Computed values

With optB86b-vdW, we obtain for Bi substituting for As (site 5 of 7) in InGa6As7 (Cm) (1 in 21) a calculated ε(lowest unoccupied) − ε(highest occupied) of 0.000 eV. With hybrid DFT (HSE06), we obtain for a neutral S vacancy (6-fold site) in Ba6ZrS8 (Fm-3m) (30-atom cell) a calculated ε(lowest unoccupied) − ε(highest occupied) of 0.244 eV, a total spin moment per cell of 0.000 μB and a largest on-site spin moment of 0.001 μB. With PBEsol+D3, we obtain for Bi substituting for Te (site 2 of 6) in CsSiTe3 (Cc) (1 in 24) a calculated ε(lowest unoccupied) − ε(highest occupied) of 0.148 eV. Calculations on CsK11Ga12H12 (P1) (distant dopant pair) with HISS (remark: doubtful) yield a calculated ε(lowest unoccupied) − ε(highest occupied) of 0.179 eV. With M06-SX, we obtain for a Te substitutional on As (TeAs) (site 2 of 4) in Al3B3As4Sb2 (P3m1) (1 out of 12) (remark: doubtful: the moment doesn't fit the electron count, so bands are partly filled on this k-mesh) a calculated ε(lowest unoccupied) − ε(highest occupied) of 0.000 eV, a total spin moment per cell of 1.5 μB and a largest on-site spin moment of 0.124 μB. Calculations on the neutral Si vacancy (VSi) (site 3 of 11) in GeSi15 (Pmm2) (cell size N_atoms = 32) with EV93 yield a calculated ε(lowest unoccupied) − ε(highest occupied) of 0.000 eV. With DFT (r2SCAN), we obtain for an As substitutional on Te (AsTe) (site 2 of 4) in Hg2ZnSTe2 (Cm) (x_As = 12.5%) a calculated ε(lowest unoccupied) − ε(highest occupied) of 0.000 eV. Calculations on a P substitutional on S (PS) (site 1 of 3) in wurtz-stannite Ag2CdGeS4 (1 out of 16) with hybrid DFT (HSE06) yield a calculated ε(lowest unoccupied) − ε(highest occupied) of 0.941 eV, a total spin moment per cell of 1 μB and a largest on-site spin moment of 0.274 μB. Calculations on the neutral Hg vacancy (VHg) (site 1 of 2) in HgZn2S3 (R3) (cell size N_atoms = 24) with hybrid DFT (HSE06) yield a calculated ε(lowest unoccupied) − ε(highest occupied) of 0.000 eV. With DFT-PBEsol, we obtain for a neutral As vacancy (site 4 of 4) in Ga7P3As4 (Imm2) (28-atom cell) a calculated ε(lowest unoccupied) − ε(highest occupied) of 0.000 eV. Calculations on a neutral native Zn interstitial (Zn_i) in CdHg4ZnS6 (Cm) (cell size N_atoms = 36) with DFT-PBEsol yield a calculated ε(lowest unoccupied) − ε(highest occupied) of 0.000 eV. With hybrid DFT (HSE06), we obtain for a neutral P interstitial in Ga3BP4 (Amm2) (32-atom cell) (remark: doubtful: the moment doesn't fit the electron count, so bands are partly filled on this k-mesh) a calculated ε(lowest unoccupied) − ε(highest occupied) of 0.000 eV, a total spin moment per cell of 0.750 μB and a largest on-site spin moment of 0.115 μB.